PBEsol run on TaNbMoMn [F-43m], (110) surface, 11.0 Å film finished: magnetization M = 0.20 μ_B/atom